CuBiO2 (space group P-1), Ni substituting for Cu (site 2 of 2), 1 in 6; DFT-r2SCAN; net spin magnetization integrated over the cell 1 μB; largest on-site spin moment 0.927 μB
NaAcPo<sub>2</sub> (space group R-3m), (10-10)-oriented surface, 8.3 Å film; DFT-r2SCAN; CBM depth below vacuum 3.00 eV
HfCuGe<sub>2</sub> (space group P4/nmm), Ti dopant on a Hf site (Ti<sub>Hf</sub>), 1 in 8; PET-OMat-S (machine-learned potential); substitution energy 0.35 eV
Ag<sub>7</sub>Al (space group I4/mmm), (100)-oriented surface, 6.1 Å film; DFT-r2SCAN; calculated energy gap 0.00 eV
KVS<sub>2</sub>O<sub>8</sub> (space group C2/m); DFT-HSE06; calculated ε(lowest unoccupied) − ε(highest occupied) 2.824 eV; largest on-site spin moment 1.675 μB
Pd4Ni5 (space group I4/mmm), (100) surface, 7.8 Å film; DFT-PBEsol; vacuum work function 4.72 eV
Ba<sub>2</sub>FeGe<sub>2</sub>O<sub>7</sub> (space group P-42<sub>1</sub>m); HISS; calculated ε(lowest unoccupied) − ε(highest occupied) 3.374 eV; largest on-site spin moment 3.498 μB
manganese(IV) chloride (space group C2/c), neutral native Cl interstitial (Cl<sub>i</sub>), 30-atom cell, Mn-rich; r²SCAN+rVV10; ΔE<sub>f</sub> 2.19 eV
YScPt2 (space group Fm-3m), (110) surface, 9.5 Å film; r²SCAN+SOC; vacuum work function 3.27 eV
Ga6AlAs7 (space group R3), neutral As vacancy (site 1 of 3), 42-atom cell; DFT-HSE06; calculated ε(lowest unoccupied) − ε(highest occupied) 0.000 eV
Hf<sub>2</sub>Mo<sub>3</sub>Si<sub>4</sub> (space group P2<sub>1</sub>/c), (010)-oriented surface, 10.0 Å film; DFT-r2SCAN; surface energy γ 2.37 J/m^2
Chevrel-phase KMo<sub>6</sub>S<sub>8</sub>, Cl dopant on a S site (Cl<sub>S</sub>) (3-fold site), 1 in 16; DFT-PBEsol; DOS within ~0.4 eV of E<sub>F</sub> 0.548 states/eV per atom